Computed values

We ran r²SCAN+U on thortveitite-type manganese pyrophosphate and found that its elastic stiffness constant C46 is 2.7 GPa.
We ran DFT (r2SCAN) on Ag7BiSe6 [R3] (remark: elastically unstable) and found that its elastic stiffness constant C15 is 0.8 GPa.
We ran r²SCAN+U on VTaHfO6 [P4_2nm, #102] and found that its elastic stiffness constant C11 is 294 GPa, its elastic stiffness constant C12 is 201 GPa, its elastic stiffness constant C13 is 160 GPa, its elastic stiffness constant C33 is 442 GPa, its elastic stiffness constant C44 is 73.9 GPa and its elastic stiffness constant C66 is 220 GPa.
When IrCuCa3O6 [C2/c, #15] is calculated with DFT (r2SCAN), the elastic stiffness constant C11 is 172 GPa, the elastic stiffness constant C12 is 96.7 GPa, the elastic stiffness constant C13 is 87.2 GPa, the elastic stiffness constant C22 is 168 GPa, the elastic stiffness constant C23 is 71.9 GPa and the elastic stiffness constant C33 is 216 GPa.
We ran r²SCAN+rVV10 on ZnCdTe2 [P-4m2, #115] and found that its elastic stiffness constant C11 is 75.6 GPa, its elastic stiffness constant C12 is 24.9 GPa, its elastic stiffness constant C13 is 39.8 GPa, its elastic stiffness constant C33 is 63.9 GPa, its elastic stiffness constant C44 is 24.4 GPa and its elastic stiffness constant C66 is 11.2 GPa.
We ran r²SCAN+rVV10 on C8H24Cl2CuN4O8 [P-1, #2] and found that its elastic stiffness constant C11 is 25.2 GPa, its elastic stiffness constant C12 is 13.5 GPa, its elastic stiffness constant C13 is 9.1 GPa, its elastic stiffness constant C22 is 36.8 GPa, its elastic stiffness constant C23 is 11.9 GPa and its elastic stiffness constant C33 is 18.1 GPa.
We ran DFT (r2SCAN) on SnAl5Sr5 [P-6m2, #187] and found that its elastic stiffness constant C11 is 72.9 GPa, its elastic stiffness constant C12 is 22.4 GPa, its elastic stiffness constant C13 is 20.7 GPa, its elastic stiffness constant C33 is 73.7 GPa and its elastic stiffness constant C44 is 22.4 GPa.
We ran r²SCAN+U on CsMnF4·2H2O [C2/c, #15] and found that its elastic stiffness constant C11 is 44.0 GPa, its elastic stiffness constant C12 is 15.0 GPa, its elastic stiffness constant C13 is 24.3 GPa, its elastic stiffness constant C22 is 26.8 GPa, its elastic stiffness constant C23 is 13.1 GPa and its elastic stiffness constant C33 is 33.1 GPa.